r2SCAN+rVV10 run on LiIr2Zn2 in R-3m, no. 166, wavelength: 517, thickness: 10 finished: least plasma energy over polarisations = 2.52 eV, ratio of the second-greatest to the greatest of the three principal plasma energies = 1, reflectance at 517 nm = 63 %, plasmonic quality −ε1/ε2 at 517 nm = 0.01, lightness L* = 81, redness a* = -5
r²SCAN run on BaBeBP2 in Pmc21, no. 26 finished: least plasma energy over polarisations = 1.96 eV, share of sunlight that a flat surface absorbs = 72 %, plasmonic quality −ε1/ε2 at 633 nm = 0.00, reflectance at 633 nm = 15 %, transmittance of daylight through a film 10 nm thick = 75 %, contrast of the reflectance between polarisations at 633 nm = 5 points
r²SCAN run on Ba2BrF2 in P4/nmm, no. 129 finished: least plasma energy over polarisations = 0.09 eV, share of sunlight that a flat surface absorbs = 87 %, plasmonic quality −ε1/ε2 at 1550 nm = 0.00, reflectance at 1550 nm = 47 %, contrast of the reflectance between polarisations at 1550 nm = 51 points
r2SCAN+rVV10 run on BaCuSb2 in P4/nmm, no. 129 finished: least plasma energy over polarisations = 1.07 eV, share of sunlight that a flat surface absorbs = 46 %, plasmonic quality −ε1/ε2 at 1550 nm = 2.05, reflectance at 1550 nm = 75 %, transmittance of daylight through a film 10 nm thick = 61 %, contrast of the reflectance between polarisations at 1550 nm = 51 points
GGA-PBEsol run on Sc4Pt3 in P4/mmm, no. 123, wavelength: 633, thickness: 10 finished: least plasma energy over polarisations = 3.94 eV, reflectance at 633 nm = 64 %, plasmonic quality −ε1/ε2 at 633 nm = 0.91, lightness L* = 76, redness a* = 2, yellowness b* = 31
GGA-PBEsol run on AuGa5 in I4/mcm, no. 140, wavelength: 633, thickness: 10 finished: least plasma energy over polarisations = 4.99 eV, reflectance at 633 nm = 79 %, plasmonic quality −ε1/ε2 at 633 nm = 0.84, lightness L* = 92, redness a* = -1, yellowness b* = 0.00
r2SCAN+rVV10 run on Na2ScH4 in R-3m, no. 166 finished: least plasma energy over polarisations = 0.89 eV, share of sunlight that a flat surface absorbs = 66 %, plasmonic quality −ε1/ε2 at 633 nm = 0.00, reflectance at 633 nm = 28 %
r²SCAN run on rutile OsO2 finished: least plasma energy over polarisations = 3.20 eV, share of sunlight that a flat surface absorbs = 39 %, transmittance of daylight through a film 200 nm thick = 0.0 %